Q: What does DFT-r2SCAN give for the (10-14) surface of NaYbS2 in R-3m (ending in S over NaYb)?
A: The mean of the two principal surface stresses (tension positive) is 0.7 N/m.